Computed values

crystal	symmetry	case	method	remark	result
platinum	Fm-3m, No. 225	unsupported (111) film with a thickness of 1.13 nm, made, 5 atomic layers, with 7.5 N atoms/nm² adsorbed in an ordered layer on the top face, 300 K, current along [1-21]	DFT-PBEsol	not checked against measurements; the adsorbed layer is unstable against desorbing as molecules	width-normalised Sharvin conductance GSh/W 18.8 G₀/nm; area-normalized ballistic conductance 1.29 ×10¹⁵ S/m²; ratio of ballistic conductance per cross-sectional area to that of the bulk 0.595; (σ/τ)/(σ/τ)_bulk at equal constant τ 0.429; fraction of the adsorbate-free film's ballistic conductance along the same lattice direction 0.692
Ru2Si	Pnma, No. 62	unsupported (010) film with a thickness of 0.4 nm, made, 2 atomic layers, 300 K, current along [100]	DFT-r2SCAN	not checked against measurements; very sensitive to the Fermi level	width-normalised Sharvin conductance GSh/W 1.50 G₀/nm; area-normalized ballistic conductance 0.290 ×10¹⁵ S/m²; ratio of ballistic conductance per cross-sectional area to that of the bulk 0.578; (σ/τ)/(σ/τ)_bulk at equal constant τ 0.689
niobium disilicide	P6_222, No. 180	unsupported (0001) film with a thickness of 2.2 nm, made, 10 atomic layers, 300 K, current along [10-10]	DFT-r2SCAN	not checked against measurements	G_ball/W (ΔEF = -0.2 eV) 10.5 G₀/nm; G_ball/W (ΔEF = -0.1 eV) 10.6 G₀/nm; G_ball/W (ΔEF = +0.1 eV) 9.22 G₀/nm; G_ball/W (ΔEF = +0.2 eV) 8.98 G₀/nm
Os2Al3	I4/mmm, No. 139	unsupported (101) film with a thickness of 1.27 nm, made, 21 atomic layers, both faces Al-terminated and cut 0.59 Å above the next Al layer, 300 K, current along [1-1-1]	RPBE on rescaled r²SCAN geometries	not checked against measurements; functionals differ widely on its moments	width-normalised Sharvin conductance GSh/W 4.52 G₀/nm; area-normalized ballistic conductance 0.272 ×10¹⁵ S/m²; ratio of ballistic conductance per cross-sectional area to that of the bulk 0.908; (σ/τ)/(σ/τ)_bulk at equal constant τ 0.646; percentage of ballistic conductance carried by majority-spin electrons 46 %
Al3Hf	I4/mmm, No. 139	unsupported (101) film with a thickness of 0.45 nm, made, D022 structure, 5 atomic layers, both faces Al-terminated and cut 0.90 Å above the next Al layer, 300 K, current along [1-1-1]	PBEsol on rescaled r²SCAN geometries	not checked against measurements	width-normalised Sharvin conductance GSh/W 4.32 G₀/nm; area-normalized ballistic conductance 0.749 ×10¹⁵ S/m²; ratio of ballistic conductance per cross-sectional area to that of the bulk 1.54; (σ/τ)/(σ/τ)_bulk at equal constant τ 1.31
tungsten	Im-3m, No. 229	unsupported (110) film with a thickness of 1.12 nm, made, 5 atomic layers, with 7 N atoms/nm² adsorbed in an ordered layer on the top face, 300 K, current along [1-1-1]	DFT-r2SCAN	not checked against measurements	G_ball/W (ΔEF = -0.2 eV) 11.5 G₀/nm; G_ball/W (ΔEF = -0.1 eV) 11.7 G₀/nm; G_ball/W (ΔEF = +0.1 eV) 11.1 G₀/nm; G_ball/W (ΔEF = +0.2 eV) 11.4 G₀/nm
Ni2Al3	P-3m1, No. 164	unsupported (11-20) film with a thickness of 1 nm, made, 5 atomic layers, 300 K, current along [1-100]	DFT-r2SCAN	not checked against measurements	G_ball/W (ΔEF = -0.2 eV) 8.25 G₀/nm; G_ball/W (ΔEF = -0.1 eV) 8.07 G₀/nm; G_ball/W (ΔEF = +0.1 eV) 6.54 G₀/nm; G_ball/W (ΔEF = +0.2 eV) 6.93 G₀/nm
niobium arsenide	I4_1md, No. 109	unsupported (100) film with a thickness of 0.69 nm, made, 4 atomic layers, with 2.4 F atoms/nm² adsorbed in an ordered layer on the top face, 300 K, current along [010]	PBEsol + non-self-consistent spin-orbit coupling on rescaled r²SCAN geometries	not checked against measurements; a slightly lower magnetic state may exist	G_ball/W (ΔEF = -0.2 eV) 3.82 G₀/nm; G_ball/W (ΔEF = -0.1 eV) 2.99 G₀/nm; G_ball/W (ΔEF = +0.1 eV) 3.40 G₀/nm; G_ball/W (ΔEF = +0.2 eV) 2.94 G₀/nm
Pd2Al3	P-3m1, No. 164	unsupported (10-10) film with a thickness of 0.8 nm, made, 7 atomic layers, both faces Al-terminated, 300 K, current along [0001]	PBEsol on rescaled r²SCAN geometries	not checked against measurements	width-normalised Sharvin conductance GSh/W 3.17 G₀/nm; area-normalized ballistic conductance 0.306 ×10¹⁵ S/m²; ratio of ballistic conductance per cross-sectional area to that of the bulk 0.665; (σ/τ)/(σ/τ)_bulk at equal constant τ 0.515
Cu2Al3	P-3m1	free-standing 2.91 nm thick (10-10) film, 25 atomic layers, both faces Al-terminated, 300 K, current along [1-210]	DFT-r2SCAN	not checked against measurements	width-normalised Sharvin conductance GSh/W 19.8 G₀/nm; area-normalized ballistic conductance 0.526 ×10¹⁵ S/m²; ratio of ballistic conductance per cross-sectional area to that of the bulk 0.962; (σ/τ)/(σ/τ)_bulk at equal constant τ 0.736
MoSi2	I4/mmm	free-standing 1.19 nm thick (101) film, 12 atomic layers, both faces Si-terminated and cut 0.99 Å above the next Mo layer, with 7.4 F atoms/nm² adsorbed in an ordered layer on the top face, 300 K, current along [010]	PBEsol on rescaled r²SCAN geometries	not checked against measurements	G_ball/W (ΔEF = -0.2 eV) 5.95 G₀/nm; G_ball/W (ΔEF = -0.1 eV) 5.53 G₀/nm; G_ball/W (ΔEF = +0.1 eV) 3.86 G₀/nm; G_ball/W (ΔEF = +0.2 eV) 3.21 G₀/nm
nickel	Fm-3m, No. 225	unsupported (110) film with a thickness of 0.73 nm, made, 6 atomic layers, 300 K, current along [001]	DFT-PBEsol	not checked against measurements	G_ball/W (ΔEF = -0.2 eV) 11.2 G₀/nm; G_ball/W (ΔEF = -0.1 eV) 12.3 G₀/nm; G_ball/W (ΔEF = +0.1 eV) 13.6 G₀/nm; G_ball/W (ΔEF = +0.2 eV) 12.3 G₀/nm